First-principles data

At the transition-state theory on rev-vdW-DF2//r²SCAN+rVV10 level, the reaction O-H* + Ru(EtCp)2 → O-Ru(EtCp)* + EtCpH (Ru(EtCp)2 = bis(ethylcyclopentadienyl)ruthenium) at a full inhibitor layer of (dimethylamino)trimethylsilane (bound by SiMe3(NMe2) + H* → SiC3H9* + C2H7N; 3.4 per nm²), less one molecule per cell, on amorphous TiO2 with 4.1×10¹⁴ OH/cm² (A = 1.46 nm², P = 10 Pa) (remark: not checked against measurements; one patch of a glass that a learned potential made; with estimated vibrations) shows a base-10 logarithm of the per-site net rate in s⁻¹ at 150 °C, assuming no competing reactions of -16.4, a base-10 logarithm of the per-site net rate in s⁻¹ at 250 °C, assuming no competing reactions of -13.6 and a base-10 logarithm of the per-site net rate in s⁻¹ at 350 °C, assuming no competing reactions of -11.7. At the transition-state theory on optB88-vdW//r²SCAN+rVV10 level, the reaction [C2H2N3]* + MoCl5 → Cl* + [C2H2N3]MoCl4 at a full inhibitor layer of 1,2,4-triazole (bound by triazole + NH2* → C2H2N3* + NH3; 3.4 per nm²), less one molecule per cell, on amorphous Si3N4 with surface densities of 4.3 NH2 and 4.3 NH per nm² (A = 1.16 nm², P = 10 Pa) (remark: not checked against measurements; its edge-sharing tetrahedra may be unusually reactive; one patch of a glass that a learned potential made; the slab has a lower form; with estimated vibrations) shows a base-10 logarithm of the per-site net rate in s⁻¹ at 250 °C, assuming no competing reactions of -5.6, a base-10 logarithm of the per-site net rate in s⁻¹ at 400 °C, assuming no competing reactions of -3.2 and a base-10 logarithm of the per-site net rate in s⁻¹ at 550 °C, assuming no competing reactions of -2.8. According to transition-state theory on optB88-vdW//r²SCAN+rVV10, the reaction Ti(NMe2)4 → Ti(NMe2)3* + NMe2* (Ti(NMe2)4 = tetrakis(dimethylamido)titanium) at a full inhibitor layer of aniline (bound by aniline → C6H6N* + ½ H2; 1.9 per nm²) on clean (0001) facet of Ru (A = 1.57 nm², P = 10 Pa) (remark: not checked against measurements; from a constrained structure, not a true saddle; the product can fall back, so it assumes a further step that takes 1 s; with estimated vibrations) has a base-10 logarithm of the per-site net rate in s⁻¹ at 150 °C, assuming no competing reactions of -13.0, a base-10 logarithm of the per-site net rate in s⁻¹ at 250 °C, assuming no competing reactions of -14.4 and a base-10 logarithm of the per-site net rate in s⁻¹ at 350 °C, assuming no competing reactions of -15.3. According to transition-state theory on optB88-vdW//r²SCAN+rVV10, the reaction Mo(cht)(CO)3 → C10H7MoO3* + H* (by C-H scission, on the surface's metal atoms; Mo(cht)(CO)3 = tricarbonyl(cycloheptatriene)molybdenum) at a full inhibitor layer of butanethiol (bound by BuSH → C4H9S* + ½ H2; 5.6 per nm²), less one molecule per cell, on bare TiN(100) (1.78 nm² cell, gas at 10 Pa) (remark: not checked against measurements; from a constrained structure, not a true saddle; the final products' energy is unknown; the inhibitors move aside, over an unknown barrier; the reference layer relaxed to a lower form; with estimated vibrations) has a base-10 logarithm of the per-site net rate in s⁻¹ at 150 °C, assuming no competing reactions of -35.2, a base-10 logarithm of the per-site net rate in s⁻¹ at 250 °C, assuming no competing reactions of -29.1 and a base-10 logarithm of the per-site net rate in s⁻¹ at 350 °C, assuming no competing reactions of -25.0. According to transition-state theory on HSE06-D3(BJ)//r²SCAN+rVV10, the reaction O-H* + SiMe2Cl2 → O-SiMe2Cl* + HCl (SiMe2Cl2 = dichlorodimethylsilane) on amorphous Al2O3 with 7.2×10¹⁴ OH/cm² (A = 1.11 nm², P = 10 Pa) (remark: r2SCAN+rVV10 missed its lab check on sticking probabilities; one patch of a glass that a learned potential made; the adsorbed product is no minimum; the slab has a lower form) has a base-10 logarithm of the per-site net rate in s⁻¹ at 150 °C, assuming no competing reactions of 4.4, a base-10 logarithm of the per-site net rate in s⁻¹ at 250 °C, assuming no competing reactions of 4.3, a base-10 logarithm of the per-site net rate in s⁻¹ at 350 °C, assuming no competing reactions of 4.3 and a base-10 logarithm of the per-site net rate in s⁻¹ at 450 °C, assuming no competing reactions of 4.2. At the transition-state theory on rev-vdW-DF2//r²SCAN+rVV10 level, the reaction O-H* + RuCp2 → O-Ru(C5H5)* + CpH (RuCp2 = bis(cyclopentadienyl)ruthenium) at a full inhibitor layer of bis(dimethylamino)dimethylsilane (bound by SiMe2(NMe2)2 + H* → SiC4H12N* + C2H7N; 2.1 per nm²), less one molecule per cell, on amorphous SiO2 with 4.1×10¹⁴ OH/cm² (A = 1.45 nm², P = 10 Pa) (remark: not checked against measurements; one patch of a glass that a learned potential made; the reference layer relaxed to a lower form; the slab has a lower form; with estimated vibrations) shows a base-10 logarithm of the per-site net rate in s⁻¹ at 150 °C, assuming no competing reactions of -21.6, a base-10 logarithm of the per-site net rate in s⁻¹ at 250 °C, assuming no competing reactions of -17.6 and a base-10 logarithm of the per-site net rate in s⁻¹ at 350 °C, assuming no competing reactions of -14.9. At the transition-state theory on HSE06-D3(BJ)//r²SCAN+rVV10 level, the reaction O-H* + HfCp(NMe2)3 → O-Hf(C5H5)(NMe2)2* + HNMe2 (HfCp(NMe2)3 = (cyclopentadienyl)tris(dimethylamido)hafnium) at a full inhibitor layer of HCOOH (bound by HCOOH + OH* → CHO2* + H2O; 6.7 per nm²), less one molecule per cell, on amorphous HfO2 with 6.7 OH per nm² (1.19 nm² cell, gas at 10 Pa) (remark: not checked against measurements; a lower path may exist; a surface atom is drawn up, over an unknown barrier; from a constrained structure, not a true saddle; one patch of a glass that a learned potential made; other bonds change too; the top may be a constrained point on the way into the layer; with estimated vibrations) shows a base-10 logarithm of the per-site net rate in s⁻¹ at 150 °C, assuming no competing reactions of -21.9, a base-10 logarithm of the per-site net rate in s⁻¹ at 250 °C, assuming no competing reactions of -19.1 and a base-10 logarithm of the per-site net rate in s⁻¹ at 350 °C, assuming no competing reactions of -17.2. According to transition-state theory on rev-vdW-DF2//r²SCAN+rVV10, the reaction HfCp(NMe2)3 → C11H22HfN3* + H* (by C-H scission; HfCp(NMe2)3 = (cyclopentadienyl)tris(dimethylamido)hafnium) at a full inhibitor layer of pyrrole (bound by pyrrole → C4H4N* + ½ H2; 4.7 per nm²), less one molecule per cell, on bare W(110) (1.48 nm² cell, gas at 10 Pa) (remark: not checked against measurements; a product has no bond to the surface, and might desorb; assumes that the H is carried off; with estimated vibrations) has a base-10 logarithm of the per-site net rate in s⁻¹ at 150 °C, assuming no competing reactions of -5.1, a base-10 logarithm of the per-site net rate in s⁻¹ at 250 °C, assuming no competing reactions of -5.5 and a base-10 logarithm of the per-site net rate in s⁻¹ at 350 °C, assuming no competing reactions of -5.8. According to transition-state theory on r²SCAN+rVV10, the reaction Ru(EtCp)2 → C14H17Ru* + H* (by C-H scission; Ru(EtCp)2 = bis(ethylcyclopentadienyl)ruthenium) at a full inhibitor layer of butylamine (bound by BuNH2 → C4H10N* + ½ H2; 6.1 per nm²) on clean (111) facet of Cu (A = 1.48 nm², P = 10 Pa) (remark: not checked against measurements; a surface atom is drawn up, over an unknown barrier; an inhibitor lifts off the surface, over an unknown barrier; from a constrained structure, not a true saddle; includes a rearrangement of the surface; the final products' energy is unknown; with estimated vibrations) has a base-10 logarithm of the per-site net rate in s⁻¹ at 150 °C, assuming no competing reactions of -34.2, a base-10 logarithm of the per-site net rate in s⁻¹ at 250 °C, assuming no competing reactions of -27.7 and a base-10 logarithm of the per-site net rate in s⁻¹ at 350 °C, assuming no competing reactions of -23.3. According to transition-state theory on r²SCAN+rVV10, the reaction Si-H* + MoCp2H2 → Si-MoH2(C5H5)* + CpH (MoCp2H2 = bis(cyclopentadienyl)dihydridomolybdenum) on Si(100)-(2×1):H with one H per dimer atom (A = 1.18 nm², P = 10 Pa) (remark: this method missed its lab check on sticking probabilities; a higher saddle may lie on the way; a lower path may exist; an upper limit; with estimated vibrations) has a base-10 logarithm of the per-site net rate in s⁻¹ at 150 °C, assuming no competing reactions of -12.9, a base-10 logarithm of the per-site net rate in s⁻¹ at 250 °C, assuming no competing reactions of -10.5, a base-10 logarithm of the per-site net rate in s⁻¹ at 350 °C, assuming no competing reactions of -8.8 and a base-10 logarithm of the per-site net rate in s⁻¹ at 450 °C, assuming no competing reactions of -7.6.